Within r²SCAN, tetragonal Pt4B (#141) is found to have a (ρλ)_max (worst transport axis) of 12.0 ×10⁻¹⁶ Ω m².

hexagonal BaPtBi (#187) was studied in r²SCAN+rVV10, where its (ρλ)_max (worst transport axis) equals 412 ×10⁻¹⁶ Ω m² and its current spin polarisation P equals -3 %.

Within r²SCAN, RuPd2Pt8 (C2/m) is found to have a (ρλ)_max (worst transport axis) of 9.68 ×10⁻¹⁶ Ω m² and a current spin polarisation P of 33 %.

Sc4NTe3 (Cmmm) was studied in r²SCAN, where its (ρλ)_max (worst transport axis) equals 46.7 ×10⁻¹⁶ Ω m² and its current spin polarisation P equals -4 %.

Within r²SCAN, monoclinic Ni6Rh2Zn (#12) is found to have a (ρλ)_max (worst transport axis) of 12.6 ×10⁻¹⁶ Ω m² and a current spin polarisation P of 66 %.

Within r²SCAN+rVV10, monoclinic Tl2CrU2S6 (#12) is found to have a (ρλ)_max (worst transport axis) of 537 ×10⁻¹⁶ Ω m² and a current spin polarisation P of 100 %.

Yb8Si11 (Imm2) was studied in r²SCAN, where its (ρλ)_max (worst transport axis) equals 79.5 ×10⁻¹⁶ Ω m².

rhombohedral Sr2PtCu (#160) was studied in r²SCAN+rVV10, where its (ρλ)_max (worst transport axis) equals 20.8 ×10⁻¹⁶ Ω m².

Ni12Pd2Si7 (P-6) was studied in r²SCAN, where its (ρλ)_max (worst transport axis) equals 19.9 ×10⁻¹⁶ Ω m².

perovskite SrIrO3 (#62) was studied in r²SCAN, where its (ρλ)_max (worst transport axis) equals 27.7 ×10⁻¹⁶ Ω m² and its current spin polarisation P equals -98 %.

Within r²SCAN, monoclinic Y3Ni2Sn4 (#12) is found to have a (ρλ)_max (worst transport axis) of 41.4 ×10⁻¹⁶ Ω m².

Within r²SCAN, tetragonal CaFe2Ga2C (#123) is found to have a (ρλ)_max (worst transport axis) of 33.2 ×10⁻¹⁶ Ω m².

Ti2V5Mo4 (C2/m) was studied in r²SCAN, where its (ρλ)_max (worst transport axis) equals 10.6 ×10⁻¹⁶ Ω m².

monoclinic ScTi2Pd8 (#12) was studied in r²SCAN, where its (ρλ)_max (worst transport axis) equals 30.0 ×10⁻¹⁶ Ω m².

Zr5Pt (Cmmm) was studied in r²SCAN, where its (ρλ)_max (worst transport axis) equals 23.2 ×10⁻¹⁶ Ω m².

Within r²SCAN, TiRh2Pt (P4/mmm) is found to have a (ρλ)_max (worst transport axis) of 10.0 ×10⁻¹⁶ Ω m².

Within r²SCAN, tetragonal Ca2CoPdN (#123) is found to have a (ρλ)_max (worst transport axis) of 171 ×10⁻¹⁶ Ω m².

Hf4ZrZn (P4/mmm) was studied in r²SCAN, where its (ρλ)_max (worst transport axis) equals 20.4 ×10⁻¹⁶ Ω m².

Within r²SCAN, Ta5Nb4Au2 (P-1) is found to have a (ρλ)_max (worst transport axis) of 18.8 ×10⁻¹⁶ Ω m².

δ-Ga was studied in r²SCAN, where its (ρλ)_max (worst transport axis) equals 11.6 ×10⁻¹⁶ Ω m².

Within r²SCAN, tetragonal MgCuSn2P4 (#82) is found to have a (ρλ)_max (worst transport axis) of 25.1 ×10⁻¹⁶ Ω m².

Within r²SCAN, monoclinic La2Ir2Si (#15) is found to have a (ρλ)_max (worst transport axis) of 31.2 ×10⁻¹⁶ Ω m².

Within r²SCAN, tetragonal Sr2CuAl7 (#115) is found to have a (ρλ)_max (worst transport axis) of 71.7 ×10⁻¹⁶ Ω m².

monoclinic PdPt6Cu5 (#10) was studied in r²SCAN, where its (ρλ)_max (worst transport axis) equals 12.9 ×10⁻¹⁶ Ω m².